Simulation summary

Within r2SCAN meta-GGA, ordered Ta0.5Nb0.5C (space group #187) is found to have a density of states N(E) averaged over approximately EF ± 0.4 eV of 0.397 states/eV per atom.
Within DFT (PBE), BaAl2Ga2 (space group I4/mmm) (1 + 1 superlattice) is found to have a density of states N(E) averaged over approximately EF ± 0.4 eV of 0.294 states/eV per atom.
Cu6GaSn intermetallic (space group #164) (2:2 superlattice) was studied in DFT (PBE), where its density of states N(E) averaged over approximately EF ± 0.4 eV equals 0.300 states/eV per atom.
Within DFT (PBE), Fe2CuNi intermetallic (space group #123) is found to have a density of states N(E) averaged over approximately EF ± 0.4 eV of 0.823 states/eV per atom, an electron spin polarization in an energy window around EF of -52.43 % and a largest single-site spin moment (m_max) of 2.645 μ_B.
Within DFT-LDA, ordered Hf0.5Zr1.5CN (space group #65) (1:1 superlattice) is found to have a density of states N(E) averaged over approximately EF ± 0.4 eV of 0.256 states/eV per atom.
Within DFT (PBE), ordered Zr0.5Ti0.5Ge (space group #51) is found to have a density of states N(E) averaged over approximately EF ± 0.4 eV of 0.538 states/eV per atom.
In experiments on Ta (Im-3m), the plasma energy is 6.2 eV. α-Ta was studied in DFT (PBEsol), where its density of states N(E) averaged over approximately EF ± 0.4 eV equals 1.274 states/eV per atom, its intraband plasma frequency ωp (isotropic average) equals 9.089 eV and its direction-averaged ρλ equals 4.135 10⁻¹⁶ Ω m².
ordered HfTa0.5Nb0.5CN (space group #160) (2:2 superlattice) was studied in DFT (PBE), where its density of states N(E) averaged over approximately EF ± 0.4 eV equals 0.305 states/eV per atom.